| crystal | symmetry | case | method | remark | result |
|---|---|---|---|---|---|
| ZrHfN2 | P-6m2, hexagonal | Ti_Hf center, site fraction 1/9 | PBEsol | - | density of states within about 0.4 eV of the Fermi energy 0.265 states/eV per atom |
| BaLaTe2 | R-3m | - | MACE-MPA-0 (machine-learned potential) | - | cell volume per atom 38.1 A^3/atom |
| TiSe2 | Fd-3m | (001) surface, 5.0 Å film | vdW-DF3-opt2 | - | valence band maximum below the vacuum level 5.69 eV |
| SrSeO4 | P2_1/c, monoclinic | (001)-oriented surface, d_slab = 10.4 Å | r2SCAN | - | CBM depth below vacuum 3.23 eV |
| GaAlYLa | I-4m2, tetragonal | - | RPA@r2SCAN | - | formation energy referenced to the Fm-3m phases of LaYAl2 and LaYGa2 25.95 meV per atom |
| Zn3AuCa | Cmcm, orthorhombic | (110)-oriented surface, d_slab = 15.3 Å | r2SCAN | - | work function 3.81 eV |
| AuYO | P4/nmm, tetragonal | Ta_Y center, site fraction 1/8 | r2SCAN+SOC | - | substitution energy E_sub 3.10 eV |
| half-Heusler NiZrGe | - | (110)-oriented surface, d_slab = 6.2 Å | HSE06 | - | calculated band-gap energy 0.00 eV |
| GaAuBa3 | Fmmm, orthorhombic | - | r2SCAN | - | lattice parameter a 7.577 Å; cell parameter along the b axis 10.16 Å; c-axis length 18.83 Å |
| Rh2IrHf | P4/mmm, tetragonal | - | HSE06 | - | density of states within about 0.4 eV of the Fermi energy 0.539 states/eV per atom |
| HfTiCr4 | F-43m | neutral Cr-on-Ti antisite, 24-atom cell, from the pure elements | HSE06 | doubtful: it includes the strain energy of another functional's geometry | formation enthalpy 2.61 eV |
| AgScP2Se6 | P-31c, trigonal | 2D sheet, layer count 2 | rVV10 | - | CBM depth below vacuum 4.23 eV |
| IrRuMo4Ta2 | Pmmm, orthorhombic | - | r2SCAN | - | cell volume per atom 15.8 A^3/atom |
| GaIn4P3As2 | Imm2, orthorhombic | (100)-oriented surface, d_slab = 8.3 Å | HSE06 | - | calculated lowest direct band-gap energy E_dir 1.885 eV |
| Rb2MgCl2Br2 | I4/mmm | - | HSEsol | - | calculated lowest direct band-gap energy E_dir 5.511 eV |
| Ir2TiCaGe | I-4m2, tetragonal | - | HSE06 | - | calculated band-gap energy 0.00 eV |